Relaxed structures from a DFT study of these cases:
- an O vacancy with added H near the interface of monoclinic HfO2(001) on amorphous SiO2
- an O vacancy near the interface of monoclinic HfO2(001) on amorphous SiO2

They can include metastable forms and reference structures, such as a clean host or a free molecule. Learned potentials proposed many of the starting structures, and made any amorphous part.

A periodic cell (Hf50O177Si39, charge -2), relaxed in HSE06:
266
Lattice="11.4649 0 0 0.1224 11.5557 0 0 0 26.6217" pbc="T T T"
O 10.502 1.825 0.133
O 0.529 4.079 0.069
O 2.857 8.642 0.087
O 7.929 8.828 0.125
O 3.456 11.324 0.106
O 1.153 6.736 0.197
O 6.165 4.157 0.328
O 2.776 2.296 0.527
O 9.618 5.292 0.52
O 0.572 9.303 0.512
O 7.451 0.249 0.639
Hf 5.681 11.405 0.723
O 5.42 7.028 0.781
Hf 3.513 6.78 0.981
Hf 9.986 9.006 1.001
Hf 0.783 2.217 1.255
Hf 7.76 4.471 1.283
Hf 9.115 0.777 1.443
Hf 4.731 3.193 1.421
Hf 0.117 5.58 1.603
Hf 2.394 10.088 1.571
Hf 6.802 7.979 1.706
O 1.191 0.306 1.797
O 8.31 2.667 1.833
O 3.608 4.888 1.761
O 5.85 9.729 1.908
O 10.612 7.34 2.014
O 5.461 1.43 2.369
O 10.118 10.672 2.415
O 7.727 6.155 2.474
O 0.897 3.765 2.556
O 3.27 8.348 2.565
O 8.603 8.651 2.743
O 10.816 1.723 2.761
O 6.293 3.995 2.842
O 1.676 6.261 2.808
O 3.845 10.947 2.8
O 3.54 2.841 3.248
O 10.313 5.098 3.229
O 8.133 0.538 3.308
O 1.23 9.721 3.274
O 5.876 7.569 3.509
Hf 7.129 2.272 3.726
Hf 2.603 4.604 3.721
Hf 9.478 6.953 3.745
Hf 0.318 11.537 3.693
Hf 4.82 9.336 3.78
Hf 3.95 1.035 4.069
Hf 8.644 10.279 4.148
Hf 10.848 3.332 4.189
Hf 6.305 5.671 4.209
Hf 1.747 7.916 4.156
O 1.92 0.759 4.429
O 8.844 3.015 4.517
O 4.308 5.381 4.472
O 6.636 10.008 4.485
O 11.208 7.537 4.58
O 5.847 1.298 5.049
O 1.297 3.617 5.105
O 8.206 5.914 5.122
O 10.531 10.537 5.073
O 3.616 8.239 5.152
O 11.139 1.442 5.366
O 6.592 3.751 5.394
O 2.051 6.055 5.405
O 8.945 8.37 5.399
O 4.365 10.704 5.374
O 3.578 1.992 5.929
O 1.336 8.95 5.925
O 10.482 4.353 5.963
O 8.262 11.261 5.96
O 5.941 6.563 6.066
Hf 1.575 1.689 6.335
Hf 8.464 4.015 6.375
Hf 3.908 6.324 6.394
Hf 10.833 8.594 6.397
Hf 6.258 10.928 6.354
Hf 9.886 0.382 6.777
Hf 5.303 2.71 6.761
Hf 0.764 5.023 6.818
Hf 7.679 7.339 6.842
Hf 3.074 9.634 6.781
O 8.941 2.189 7.143
O 4.324 4.479 7.109
O 6.693 9.109 7.138
O 2.105 11.413 7.079
O 11.3 6.82 7.243
O 6.189 1.001 7.681
O 1.629 3.3 7.704
O 3.969 7.937 7.733
O 10.86 10.238 7.69
O 8.556 5.618 7.761
O 0.073 1.232 7.988
O 7.005 3.579 7.982
O 2.436 5.87 8.027
O 4.745 10.481 7.98
O 9.341 8.163 8.08
O 1.973 9.257 8.512
O 8.808 0.041 8.581
O 4.281 2.388 8.581
O 11.143 4.654 8.608
O 6.687 7.033 8.684
Hf 7.863 1.829 8.943
Hf 3.315 4.167 8.998
Hf 5.618 8.784 9.018
Hf 1.037 11.054 8.966
Hf 10.224 6.465 9.097
Hf 4.62 0.535 9.386
Hf 0.124 2.834 9.408
Hf 7.104 5.18 9.432
Hf 2.506 7.512 9.463
Hf 9.339 9.798 9.489
O 2.63 0.26 9.699
O 5.111 4.858 9.767
O 7.332 9.528 9.804
O 9.589 2.428 9.85
O 0.524 7.009 9.938
O 4.442 7.577 10.233
O 6.541 0.823 10.298
O 1.976 3.163 10.281
O 11.231 10.043 10.29
O 8.983 5.314 10.366
O 7.305 3.277 10.532
O 0.38 0.899 10.618
O 2.845 5.54 10.635
O 5.03 10.177 10.619
O 9.668 7.87 10.77
O 2.124 8.788 11.065
O 4.246 1.53 11.159
O 11.204 3.813 11.249
O 8.956 10.842 11.281
O 6.765 6.124 11.444
Hf 9.174 3.571 11.597
Hf 4.748 5.971 11.557
Hf 2.191 1.137 11.671
Hf 0.164 8.15 11.738
Hf 6.958 10.438 11.68
Hf 6.045 2.215 11.822
Hf 1.505 4.539 12.003
Hf 3.497 9.796 12.148
Hf 10.8 11.394 12.086
O 5.031 3.982 12.399
Hf 8.401 7.043 12.4
O 7.431 8.747 12.46
O 1.525 6.746 12.57
O 9.57 1.599 12.774
O 2.548 2.907 12.828
O 11.123 9.652 12.824
O 7.12 0.63 12.922
O 4.119 7.432 12.919
O 7.589 3.03 13.039
O 9.279 4.925 13.085
O 10.495 6.993 13.149
O 5.184 10.724 13.147
O 0.759 0.758 13.187
O 3.225 5.179 13.349
Si 3.921 3.466 13.52
Si 8.194 1.65 13.644
O 4.875 1.901 13.598
O 0.411 4.691 13.627
Si 2.794 6.768 13.589
O 2.355 9.396 13.725
Si 10.553 5.517 13.917
Si 4.854 0.368 14.227
O 8.111 6.954 14.389
O 3.384 0.237 14.834
Si 0.074 1.151 14.836
O 10.506 11.315 14.768
O 3.871 3.561 15.108
O 2.382 7.274 15.079
Si 1.9 8.857 15.165
O 8.078 1.623 15.263
O 5.867 0.331 15.484
O 10.398 5.392 15.53
O 0.325 8.987 15.497
O 9.149 9.124 15.464
Si 10.51 9.981 15.702
Si 8.326 7.753 15.751
O 1.094 0.322 15.934
Si 2.69 11.333 16.143
Si 6.785 1.419 16.241
O 2.704 9.713 16.294
O 6.876 8.025 16.409
O 6.017 2.834 16.476
Si 4.619 3.654 16.502
O 4.823 5.232 16.77
Si 10.266 5.89 17.047
O 9.057 6.947 16.985
O 10.459 10.388 17.289
O 3.3 0.404 17.447
O 0.152 6.649 17.534
O 3.581 3.068 17.581
O 4.614 7.761 17.602
O 7.141 0.833 17.705
Si 6.111 8.383 17.758
Si 4.208 6.218 17.89
O 6.261 9.969 17.912
O 2.629 6.048 18.07
O 10.032 4.726 18.199
Si 3.108 1.734 18.332
O 1.562 1.856 18.745
Si 1.212 6.414 18.72
Si 7.082 11.111 18.695
Si 10.189 10.626 18.842
O 8.585 10.688 19.15
O 6.656 7.738 19.167
O 10.809 0.425 19.323
O 4.937 5.744 19.256
O 4.074 1.632 19.606
O 1.379 7.73 19.627
Si 10.719 4.416 19.658
O 0.659 5.224 19.674
Si 0.412 1.519 19.819
O 10.836 9.438 19.756
O 11.019 2.871 20.002
Si 6.124 6.488 20.038
O 6.122 11.385 19.977
O 7.352 5.488 20.305
Si 0.758 8.96 20.436
O 1.879 10.139 20.431
Si 4.888 0.767 20.676
O 9.781 4.902 20.896
O 1.187 1.003 21.177
O 3.713 0.006 21.542
O 5.822 1.764 21.523
Si 8.316 5.054 21.524
O 5.458 6.867 21.481
Si 2.226 11.257 21.561
O 5.211 4.235 21.987
O 0.514 8.551 21.997
O 7.736 3.642 22.139
Si 6.237 3.044 22.379
Si 5.026 5.741 22.561
O 8.287 6.236 22.657
O 1.735 10.621 22.996
O 3.538 5.858 23.119
Si 0.744 9.36 23.381
O 6.004 5.867 23.84
O 6.056 2.51 23.907
O 10.78 9.844 23.938
Si 7.4 6.634 23.972
O 7.114 8.189 24.259
O 10.122 0.708 24.363
O 11.244 2.977 24.442
O 1.708 4.674 24.367
O 8.282 10.41 24.514
O 3.533 1.443 24.606
Si 3.214 5.188 24.571
O 1.317 8.427 24.576
O 10.716 5.493 24.768
Si 9.807 10.766 24.82
Si 4.809 2.446 24.916
O 4.141 3.904 24.927
Si 0.338 4.354 25.086
Si 11.098 1.607 25.237
O 8.158 6.032 25.267
Si 7.271 9.42 25.32
O 1.135 1.06 25.682
O 3.432 6.224 25.725
O 5.943 10.206 25.734
Si 9.682 6.211 25.777
Si 2.77 1.095 25.998
O 10.132 7.718 26.011
Si 1.361 8.218 26.183
O 5.212 1.842 26.382
O 9.971 10.749 26.432

A periodic cell (HHf50O177Si39, charge +3), relaxed in HSE06:
267
Lattice="11.4649 0 0 0.1224 11.5557 0 0 0 26.6217" pbc="T T T"
O 10.507 1.799 0.117
O 0.551 4.042 0.059
O 2.9 8.605 0.112
O 7.958 8.801 0.113
O 3.459 11.283 0.118
O 1.204 6.704 0.227
O 6.152 4.101 0.315
O 2.806 2.252 0.539
O 9.657 5.258 0.545
O 0.612 9.271 0.53
O 7.469 0.216 0.644
Hf 5.705 11.357 0.638
O 5.477 6.955 0.79
Hf 3.562 6.736 0.931
Hf 10.017 8.976 0.967
Hf 0.8 2.194 1.214
Hf 7.762 4.454 1.231
Hf 9.143 0.75 1.402
Hf 4.724 3.147 1.378
Hf 0.141 5.551 1.573
Hf 2.415 10.058 1.561
Hf 6.835 7.97 1.666
O 1.201 0.272 1.811
O 8.312 2.651 1.826
O 3.607 4.857 1.775
O 5.838 9.692 1.893
O 10.652 7.323 2.034
O 5.477 1.424 2.386
O 10.146 10.658 2.438
O 7.762 6.133 2.469
O 0.917 3.741 2.551
O 3.287 8.318 2.596
O 10.833 1.714 2.75
O 8.626 8.638 2.732
O 6.316 3.995 2.827
O 1.669 6.24 2.846
O 3.849 10.924 2.825
O 10.339 5.079 3.247
O 8.159 0.52 3.302
O 3.547 2.809 3.262
O 1.258 9.695 3.32
O 5.913 7.552 3.51
Hf 7.144 2.245 3.655
Hf 2.622 4.576 3.674
Hf 9.504 6.926 3.694
Hf 4.838 9.3 3.739
Hf 0.339 11.51 3.652
Hf 3.973 1.011 4.03
Hf 10.861 3.309 4.138
Hf 6.333 5.655 4.142
Hf 1.768 7.884 4.136
Hf 8.679 10.264 4.096
O 1.94 0.748 4.444
O 8.857 3.001 4.523
O 4.331 5.365 4.471
O 6.663 10.007 4.468
O 11.226 7.519 4.613
O 5.863 1.267 5.054
O 1.299 3.573 5.121
O 8.217 5.888 5.128
O 10.561 10.489 5.108
O 3.642 8.196 5.183
O 11.144 1.416 5.352
O 6.598 3.731 5.385
O 2.062 6.009 5.416
O 8.944 8.343 5.391
O 4.371 10.649 5.387
O 8.293 11.264 5.945
O 3.603 1.958 5.971
O 10.495 4.352 5.975
O 1.383 8.873 6.027
O 5.968 6.545 6.064
Hf 1.593 1.678 6.273
Hf 8.482 4.024 6.311
Hf 3.951 6.309 6.317
Hf 10.851 8.589 6.345
Hf 6.294 10.938 6.269
Hf 9.912 0.383 6.715
Hf 5.339 2.705 6.695
Hf 0.765 5.013 6.752
Hf 7.699 7.322 6.765
Hf 3.128 9.605 6.757
O 4.343 4.467 7.126
O 6.694 9.091 7.123
O 2.079 11.339 7.062
O 8.991 2.212 7.162
O 11.335 6.82 7.293
O 6.222 1.01 7.678
O 1.647 3.322 7.727
O 10.898 10.234 7.747
O 8.572 5.651 7.779
O 3.998 7.894 7.789
O 0.104 1.252 7.967
O 7.027 3.605 7.981
O 2.449 5.867 7.995
O 9.355 8.178 8.046
O 4.775 10.488 7.96
O 8.833 0.056 8.53
O 4.375 2.423 8.615
O 11.178 4.686 8.679
O 6.644 7.023 8.714
O 2.088 9.261 8.759
Hf 7.908 1.846 8.886
Hf 3.318 4.113 8.916
Hf 5.673 8.79 8.914
Hf 1.096 11.055 8.885
Hf 10.215 6.478 9.04
Hf 4.712 0.555 9.273
Hf 2.48 7.358 9.338
Hf 0.14 2.835 9.355
Hf 7.083 5.175 9.386
Hf 9.385 9.82 9.359
O 2.69 0.373 9.561
O 7.405 9.554 9.719
O 5.053 4.931 9.843
O 9.62 2.373 9.942
O 0.529 7.181 10.027
O 6.575 0.847 10.277
O 2.033 3.025 10.298
O 8.935 5.341 10.361
O 11.297 10.041 10.399
O 0.427 0.934 10.541
O 7.302 3.297 10.523
O 4.207 7.769 10.48
O 5.164 10.169 10.531
O 2.726 5.499 10.558
O 9.62 7.883 10.727
O 8.969 11.031 11.101
O 4.308 1.435 11.175
O 11.263 3.726 11.308
Hf 2.319 1.082 11.481
O 6.667 6.139 11.541
Hf 9.196 3.67 11.574
Hf 4.68 5.901 11.61
Hf 7.067 10.521 11.56
Hf 11.412 8.322 11.678
Hf 10.55 0.177 11.848
Hf 6.107 2.225 11.787
Hf 1.614 4.399 11.937
O 2.639 10.721 11.9
Hf 3.993 9.39 11.989
O 1.942 7.959 12.288
Hf 8.306 7.062 12.392
O 7.504 8.837 12.394
O 4.882 3.86 12.465
O 10.622 9.897 12.805
O 7.18 0.718 12.89
O 9.604 1.699 12.883
O 2.515 2.78 12.888
O 7.596 3.133 13.028
O 9.435 5.074 12.998
O 3.083 5.6 13.047
O 5.363 10.585 13.046
O 4.29 7.703 13.147
O 0.652 0.628 13.173
O 10.475 7.298 13.209
O 0.601 5.334 13.317
Si 2.774 7.14 13.473
Si 3.97 3.055 13.578
H 10.084 9.699 13.58
O 4.828 1.636 13.659
Si 8.184 1.77 13.694
Si 10.629 5.766 13.864
Si 5.04 0.085 14.277
O 8.064 6.931 14.344
O 1.461 9.914 14.295
Si 0.759 11.371 14.573
O 2.204 7.495 14.936
O 3.836 3.639 15.02
O 3.814 11.174 14.966
O 10.717 11.079 15.144
O 8.112 1.728 15.299
O 6.131 0.191 15.427
O 10.558 5.387 15.426
Si 1.58 8.87 15.543
O 9.03 9.094 15.459
O 1.472 0.478 15.791
Si 8.264 7.66 15.761
O 11.541 8.742 16.085
Si 10.316 9.812 16.12
Si 6.822 1.387 16.288
Si 2.9 11.191 16.304
O 5.879 2.706 16.395
O 6.845 7.879 16.446
Si 4.533 3.624 16.49
O 2.516 9.64 16.622
O 4.772 5.18 16.783
O 9.127 6.857 16.879
Si 10.355 5.819 17.001
O 3.48 0.379 17.521
O 3.439 3.003 17.482
O 0.242 6.542 17.485
O 4.631 7.734 17.643
O 10.047 10.318 17.586
O 7.156 0.812 17.744
Si 6.137 8.332 17.817
Si 4.237 6.186 17.947
O 6.378 9.915 17.879
O 10.086 4.664 18.132
O 2.663 6.054 18.142
Si 3.073 1.715 18.378
O 1.507 1.625 18.697
Si 1.224 6.399 18.759
Si 6.998 11.109 18.775
O 6.696 7.705 19.209
Si 9.994 10.616 19.173
O 5.014 5.684 19.259
O 10.717 0.39 19.45
O 8.412 10.772 19.496
Si 10.738 4.387 19.639
O 1.275 7.767 19.585
O 3.984 1.779 19.684
O 0.665 5.211 19.69
Si 0.381 1.462 19.858
O 11.055 2.849 19.938
O 5.854 11.369 19.866
O 10.7 9.409 19.982
Si 6.175 6.441 20.078
O 7.399 5.445 20.325
Si 0.698 8.934 20.515
O 1.781 10.147 20.469
Si 4.782 0.81 20.7
O 9.803 4.854 20.869
O 1.144 1.013 21.229
O 5.841 1.701 21.509
Si 8.353 4.98 21.54
O 5.491 6.82 21.503
O 3.633 0.037 21.564
Si 2.162 11.251 21.607
O 5.259 4.183 21.984
O 7.779 3.557 22.128
O 0.561 8.459 22.06
Si 6.274 2.981 22.367
Si 5.06 5.681 22.569
O 8.332 6.133 22.703
O 1.697 10.602 23.041
O 3.566 5.789 23.109
Si 0.759 9.304 23.421
O 6.077 2.447 23.898
O 6.021 5.805 23.865
Si 7.424 6.554 23.989
O 10.788 9.753 23.992
O 10.16 0.653 24.346
O 7.166 8.121 24.251
O 11.254 2.943 24.424
O 1.727 4.638 24.366
O 8.296 10.387 24.516
O 3.546 1.382 24.599
Si 3.239 5.126 24.552
O 1.364 8.381 24.607
O 10.73 5.459 24.774
Si 9.825 10.726 24.816
Si 4.826 2.387 24.891
O 4.148 3.838 24.951
Si 0.353 4.316 25.064
Si 11.11 1.576 25.215
O 8.159 5.978 25.326
Si 7.302 9.364 25.283
O 1.145 1.056 25.719
O 3.469 6.167 25.714
O 5.963 10.136 25.714
Si 9.699 6.162 25.784
Si 2.788 1.056 25.991
O 10.162 7.665 26.041
Si 1.403 8.182 26.198
O 5.224 1.775 26.37
O 9.984 10.73 26.445

A periodic cell (Hf50O178Si39), relaxed in r2SCAN:
267
Lattice="11.4649 0 0 0.1224 11.5557 0 0 0 26.6217" pbc="T T T"
O 10.509 1.825 0.116
O 0.531 4.069 0.063
O 2.908 8.624 0.11
O 7.961 8.819 0.103
O 3.468 11.315 0.079
O 1.177 6.724 0.222
O 6.208 4.144 0.296
O 2.809 2.293 0.502
O 9.666 5.316 0.509
O 0.618 9.312 0.524
O 7.483 0.26 0.602
Hf 5.714 11.402 0.667
O 5.476 7.008 0.774
Hf 3.566 6.773 1.004
Hf 10.024 9.014 0.984
Hf 0.807 2.233 1.223
Hf 7.804 4.492 1.246
Hf 9.15 0.78 1.402
Hf 4.768 3.182 1.36
Hf 0.155 5.577 1.586
Hf 2.444 10.1 1.551
Hf 6.854 7.988 1.675
O 1.228 0.317 1.775
O 8.36 2.692 1.821
O 3.664 4.88 1.763
O 5.899 9.738 1.889
O 10.667 7.356 2.011
O 5.512 1.451 2.342
O 10.166 10.693 2.405
O 0.95 3.778 2.542
O 7.784 6.172 2.461
O 3.332 8.369 2.578
O 10.854 1.749 2.748
O 8.649 8.674 2.729
O 6.34 4.024 2.822
O 1.737 6.278 2.801
O 3.897 10.975 2.775
O 3.583 2.85 3.221
O 10.348 5.112 3.226
O 8.162 0.556 3.27
O 1.28 9.741 3.268
O 5.93 7.594 3.498
Hf 0.26 0.01 3.658
Hf 7.192 2.305 3.685
Hf 2.672 4.619 3.691
Hf 9.538 6.982 3.72
Hf 4.888 9.368 3.748
Hf 4.019 1.063 4.021
Hf 1.817 7.942 4.125
Hf 8.717 10.316 4.1
Hf 10.908 3.359 4.156
Hf 6.366 5.7 4.167
O 1.985 0.788 4.413
O 8.906 3.013 4.536
O 4.368 5.41 4.464
O 6.708 10.036 4.471
O 11.275 7.552 4.577
O 5.91 1.334 5.027
O 10.596 10.566 5.047
O 1.354 3.648 5.087
O 8.267 5.942 5.111
O 3.69 8.268 5.148
O 11.203 1.483 5.35
O 4.429 10.743 5.349
O 6.656 3.801 5.386
O 2.11 6.096 5.404
O 9.009 8.409 5.389
O 3.646 2.066 5.896
O 10.546 4.423 5.942
O 1.412 9.005 5.906
O 8.333 11.362 5.908
O 6.005 6.628 6.04
Hf 1.646 1.755 6.286
Hf 8.537 4.068 6.35
Hf 6.339 10.99 6.299
Hf 3.974 6.392 6.362
Hf 10.911 8.641 6.354
Hf 9.963 0.427 6.721
Hf 5.367 2.772 6.707
Hf 3.157 9.677 6.734
Hf 0.821 5.085 6.774
Hf 7.746 7.371 6.784
O 4.415 4.561 7.108
O 6.808 9.175 7.124
O 2.212 11.479 7.065
O 9.1 2.289 7.216
O 11.396 6.894 7.27
O 10.93 10.295 7.636
O 6.28 1.083 7.657
O 1.698 3.381 7.676
O 8.63 5.682 7.747
O 4.053 7.999 7.734
O 4.847 10.55 7.934
O 0.161 1.294 7.969
O 7.084 3.639 7.985
O 2.494 5.965 8.027
O 9.406 8.198 8.076
O 8.83 0.068 8.502
O 4.33 2.464 8.534
O 2.035 9.31 8.489
O 11.191 4.724 8.607
O 6.716 7.07 8.65
Hf 7.975 1.886 8.926
Hf 5.711 8.841 8.943
Hf 1.173 11.136 8.904
Hf 3.394 4.266 8.954
Hf 10.319 6.543 9.097
Hf 4.762 0.635 9.284
Hf 0.235 2.91 9.364
Hf 7.2 5.245 9.386
Hf 9.388 9.841 9.37
Hf 2.543 7.59 9.454
O 2.806 0.2 9.72
O 5.194 4.958 9.807
O 7.413 9.504 9.82
O 0.576 7.146 10.009
O 9.72 2.228 10.071
O 2.06 3.275 10.217
O 11.241 10.246 10.187
O 6.64 0.889 10.259
O 9.064 5.363 10.333
O 4.465 7.765 10.302
O 0.618 1.072 10.545
O 7.434 3.352 10.512
O 5.165 10.286 10.54
O 2.926 5.658 10.587
O 9.768 7.965 10.839
O 4.394 1.681 11.066
O 2.107 8.974 11.097
O 8.942 10.994 11.121
O 11.293 3.914 11.218
Hf 4.84 6.06 11.52
O 6.853 6.281 11.461
Hf 10.547 0.252 11.622
Hf 2.462 1.243 11.607
Hf 9.273 3.709 11.598
Hf 7.05 10.513 11.656
Hf 6.195 2.286 11.793
Hf 0.21 8.319 11.801
Hf 1.597 4.654 11.938
Hf 3.782 9.763 11.909
O 5.256 4.069 12.397
O 1.574 6.85 12.492
Hf 8.458 7.155 12.484
O 7.581 8.896 12.555
O 2.775 3.151 12.679
O 10.98 10.062 12.692
O 7.232 0.726 12.89
O 9.703 1.658 12.934
O 7.721 3.131 13.045
O 3.989 7.904 12.962
O 0.571 0.301 13.1
O 9.463 5.068 13.057
O 5.288 10.755 13.079
O 3.514 5.457 13.19
O 1.318 1.514 13.314
O 10.592 7.199 13.322
Si 4.13 3.536 13.474
Si 2.834 6.907 13.521
O 4.911 1.924 13.562
O 0.574 4.835 13.62
Si 8.263 1.742 13.693
Si 10.706 5.644 13.96
O 1.373 9.254 13.998
Si 4.879 0.369 14.183
Si 0.326 10.586 14.18
O 8.02 6.878 14.414
O 3.432 0.148 14.813
O 4.007 3.776 15.03
O 10.4 10.314 15.015
O 2.403 7.139 15.064
O 8.08 1.696 15.305
O 5.914 0.323 15.415
Si 1.758 8.567 15.466
O 1.109 11.311 15.494
O 10.525 5.394 15.555
Si 8.089 7.23 15.974
Si 2.622 11.132 15.989
O 2.854 9.523 16.16
Si 6.765 1.402 16.264
O 9.146 8.421 16.267
O 0.373 8.5 16.272
Si 10.434 9.355 16.311
Si 4.506 3.604 16.541
O 6.633 7.662 16.489
O 5.899 2.754 16.552
O 8.559 6.035 16.994
O 4.665 5.12 17.05
Si 10.081 5.506 17.112
O 2.888 0.268 17.379
O 3.312 2.878 17.35
O 10.419 10.238 17.643
O 7.132 0.726 17.681
O 4.378 7.725 17.654
O 11.136 6.529 17.814
Si 5.909 8.279 17.779
O 6.231 9.858 17.778
O 2.332 6.06 17.99
Si 3.938 6.198 18.015
O 10.111 4.227 18.146
Si 2.833 1.626 18.244
Si 6.968 11.004 18.661
O 1.319 1.79 18.769
Si 0.949 6.337 18.79
O 6.432 7.732 19.227
Si 10.023 10.535 19.165
O 8.405 10.588 19.297
O 3.876 1.526 19.457
O 4.565 5.861 19.471
O 10.625 0.358 19.574
O 1.165 7.672 19.648
Si 10.656 4.234 19.706
O 0.581 5.077 19.739
O 5.919 11.301 19.853
Si 0.292 1.431 19.974
Si 5.906 6.496 20.121
O 10.637 9.372 20.115
O 10.938 2.772 20.298
O 7.123 5.449 20.263
O 1.758 10.058 20.475
Si 4.739 0.734 20.56
Si 0.645 8.868 20.57
O 9.604 4.908 20.734
O 1.162 0.93 21.261
O 5.672 1.795 21.328
Si 8.165 5.016 21.427
O 3.775 11.507 21.503
O 5.424 6.9 21.62
Si 2.184 11.168 21.595
O 7.644 3.574 22.019
O 5.13 4.242 22.014
O 0.56 8.396 22.117
Si 6.14 3.001 22.272
O 8.2 6.165 22.598
Si 4.993 5.731 22.651
O 1.757 10.539 23.047
O 3.508 5.868 23.2
Si 0.775 9.28 23.449
O 6.008 2.395 23.782
O 5.992 5.804 23.922
Si 7.391 6.583 23.957
O 10.813 9.785 23.989
O 7.124 8.149 24.237
O 10.141 0.676 24.334
O 11.19 2.981 24.429
O 1.742 4.561 24.391
O 8.305 10.384 24.497
O 3.522 1.413 24.571
Si 3.222 5.13 24.619
O 1.372 8.355 24.624
O 10.778 5.527 24.752
Si 9.829 10.742 24.814
Si 4.819 2.39 24.858
O 4.193 3.866 24.942
Si 0.338 4.334 25.072
Si 11.091 1.599 25.211
O 8.207 6.017 25.24
Si 7.292 9.386 25.285
O 1.135 1.073 25.669
O 5.965 10.179 25.712
O 3.434 6.152 25.79
Si 9.726 6.227 25.755
Si 2.77 1.084 25.97
O 10.17 7.737 26.003
Si 1.406 8.201 26.22
O 5.254 1.807 26.328
O 9.992 10.757 26.433
